Relaxed structures from a DFT study of the gas-phase ligand exchange Rh(CH2CHCH2)3 + TiCl4 → Rh(CH2CHCH2)2Cl + Ti(CH2CHCH2)Cl3

They can include metastable forms and fragments. Learned potentials proposed many of the starting structures.

The products' complex (9 C, 4 Cl, 15 H, 1 Rh and 1 Ti atoms, singlet), relaxed in ωB97X-D3(BJ):
30
pbc="F F F"
Rh 0.952 0.137 -0.808
C -2.225 -0.086 3.108
H -1.266 -0.291 3.593
H -2.888 0.566 3.685
C -2.856 -1.168 2.37
H -3.948 -1.154 2.3
C -2.185 -1.99 1.519
H -2.734 -2.642 0.835
H -1.097 -2.081 1.536
C 0.83 2.304 -1.356
H -0.094 2.834 -1.112
H 1.111 2.268 -2.41
C 1.759 2.066 -0.347
H 1.516 2.369 0.676
C 2.789 1.089 -0.575
H 3.317 1.097 -1.536
H 3.402 0.788 0.28
C 1.112 -2.049 -1.05
H 1.577 -2.621 -0.243
H 0.083 -2.313 -1.305
C 1.925 -1.368 -1.965
H 3.012 -1.386 -1.839
C 1.321 -0.378 -2.803
H 0.34 -0.574 -3.249
H 1.98 0.252 -3.41
Ti -1.77 0.648 1.189
Cl -3.884 1.21 0.754
Cl 0.532 -0.094 1.6
Cl -1.5 -0.164 -1.047
Cl -1.109 2.728 1.609

An intermediate (9 C, 4 Cl, 15 H, 1 Rh and 1 Ti atoms, singlet), relaxed in ωB97X-D3(BJ):
30
pbc="F F F"
Rh 0.448 -0.436 0.147
C 1.46 0.158 1.872
H 1.732 -0.734 2.446
H 2.274 0.885 1.773
C 0.123 0.661 2.007
H -0.082 1.728 1.898
C -0.944 -0.227 1.97
H -1.958 0.157 1.869
H -0.856 -1.242 2.358
C 1.873 -1.543 -1.144
H 1.223 -1.865 -1.96
H 2.814 -1.073 -1.441
C 1.797 -2.139 0.123
H 2.652 -2.04 0.8
C 0.54 -2.522 0.65
H 0.499 -2.829 1.699
H -0.228 -2.96 0.006
C -1.104 1.804 -1.72
H -1.571 2.798 -1.782
H -0.861 1.427 -2.722
C 0.054 1.833 -0.817
H -0.064 2.462 0.07
C 1.299 1.309 -1.083
H 1.507 0.912 -2.079
H 2.164 1.597 -0.48
Ti -2.749 0.646 -0.988
Cl -3.748 -0.969 0.263
Cl -4.065 1.006 -2.677
Cl -1.206 -1.063 -1.603
Cl -3.023 2.26 0.544
